* KBrCl<sub>3</sub> (space group P1, No. 1): r2SCAN+rVV10 d<sub>NN</sub>(Cl–Cl) 2.08 Å, nearest-neighbour Br–Cl distance 2.31 Å, nearest-neighbour K–Cl distance 3.10 Å
* monoclinic Na3CrSiO7C (space group P21/m, no. 11): r2SCAN+U nearest-neighbour C–O distance 1.27 Å, nearest-neighbour Si–O distance 1.62 Å, nearest-neighbour Cr–O distance 1.92 Å, nearest-neighbour Na–O distance 2.25 Å
* LaCu<sub>2</sub>Al<sub>4</sub>Si (space group P4/nmm, No. 129): r2SCAN nearest-neighbour Cu–Si distance 2.32 Å, nearest-neighbour Cu–Al distance 2.48 Å, nearest-neighbour La–Si distance 3.17 Å
* La<sub>2</sub>Mg<sub>3</sub>Ni<sub>2</sub>Zn (space group Cm, No. 8): r2SCAN nearest-neighbour La–Ni distance 2.64 Å, nearest-neighbour Mg–Ni distance 2.65 Å, nearest-neighbour Ni–Zn distance 2.65 Å
* RbLiMo3O10 (space group Pnma): r2SCAN nearest-neighbour Mo–O distance 1.70 Å, nearest-neighbour Li–O distance 1.90 Å, nearest-neighbour Rb–O distance 2.95 Å
* Y<sub>2</sub>PtAu (space group P2<sub>1</sub>/m, No. 11): r2SCAN nearest-neighbour Y–Pt distance 2.92 Å, nearest-neighbour Pt–Au distance 2.95 Å, nearest-neighbour Y–Au distance 2.95 Å
* K3NpCl7 (space group Cm): r2SCAN+U nearest-neighbour Np–Cl distance 2.66 Å, nearest-neighbour K–Cl distance 3.06 Å
* Pd<sub>4</sub>Zn<sub>3</sub> (space group R-3, No. 148): r2SCAN nearest-neighbour Pd–Zn distance 2.59 Å, d<sub>NN</sub>(Pd–Pd) 2.65 Å
* tetragonal perovskite Bi<sub>2</sub>ZnVO<sub>6</sub>: r2SCAN+U nearest-neighbour V–O distance 1.69 Å, nearest-neighbour Zn–O distance 1.88 Å, nearest-neighbour Bi–O distance 2.28 Å
* Sc<sub>3</sub>Ru<sub>2</sub>Pt (space group P-3m1, No. 164): r2SCAN nearest-neighbour Sc–Ru distance 2.71 Å, nearest-neighbour Sc–Pt distance 2.78 Å
* Ta<sub>4</sub>Fe<sub>2</sub>C (space group Fd-3m, No. 227): r2SCAN nearest-neighbour Ta–C distance 2.19 Å, nearest-neighbour Ta–Fe distance 2.53 Å
* RbGaI<sub>2</sub> (space group R-3m, No. 166): r2SCAN+rVV10 nearest-neighbour Ga–I distance 3.33 Å, nearest-neighbour Rb–I distance 3.60 Å
* CsBS<sub>3</sub>O<sub>11</sub> (space group P2<sub>1</sub>/c, No. 14): r2SCAN nearest-neighbour S–O distance 1.42 Å, nearest-neighbour B–O distance 1.45 Å, nearest-neighbour Cs–O distance 3.10 Å
* Ru4Al3P (space group Pmmm): r2SCAN nearest-neighbour Ru–P distance 2.41 Å, nearest-neighbour Ru–Al distance 2.51 Å
* Rb<sub>2</sub>FeP<sub>2</sub>O<sub>6</sub> (space group C2/m, No. 12): r2SCAN+U nearest-neighbour P–O distance 1.53 Å, nearest-neighbour Fe–O distance 2.08 Å, nearest-neighbour Rb–O distance 2.89 Å
* MnPtCu14 (space group Amm2): r2SCAN d<sub>NN</sub>(Cu–Cu) 2.51 Å, nearest-neighbour Mn–Cu distance 2.56 Å, nearest-neighbour Pt–Cu distance 2.56 Å
* Y<sub>2</sub>Pd<sub>5</sub>Cu<sub>5</sub> (space group Pmmm, No. 47): r2SCAN d<sub>NN</sub>(Cu–Cu) 2.44 Å, nearest-neighbour Pd–Cu distance 2.52 Å, nearest-neighbour Y–Cu distance 2.95 Å
* BaLaMg<sub>2</sub>Ni (space group P4/mmm, No. 123): r2SCAN nearest-neighbour La–Ni distance 2.56 Å, nearest-neighbour Mg–Ni distance 2.67 Å, nearest-neighbour Ba–Mg distance 3.70 Å
* Pb<sub>6</sub>Bi<sub>2</sub>Se<sub>2</sub>S<sub>7</sub> (space group R-3m, No. 166): r2SCAN+rVV10 nearest-neighbour Bi–Se distance 2.85 Å, nearest-neighbour Pb–S distance 2.96 Å
* Ca2Zn3Sn6 (space group Cmcm): r2SCAN nearest-neighbour Zn–Sn distance 2.61 Å, nearest-neighbour Ca–Sn distance 3.26 Å
* SrCu4Si2 (space group I4/mcm): r2SCAN d<sub>NN</sub>(Cu–Cu) 2.35 Å, nearest-neighbour Cu–Si distance 2.41 Å, nearest-neighbour Sr–Cu distance 3.03 Å
* RbAgTmCl<sub>5</sub> (space group C2/c, No. 15): r2SCAN+rVV10 nearest-neighbour Ag–Cl distance 2.57 Å, nearest-neighbour Tm–Cl distance 2.57 Å, nearest-neighbour Rb–Cl distance 3.21 Å
* RaAg<sub>6</sub>F<sub>12</sub> (space group R-3m, No. 166): r2SCAN nearest-neighbour Ag–F distance 2.15 Å, nearest-neighbour Ra–F distance 2.82 Å
* NiCoSe<sub>4</sub> (space group C2/m, No. 12): r2SCAN+rVV10 nearest-neighbour Co–Se distance 2.35 Å, nearest-neighbour Ni–Se distance 2.37 Å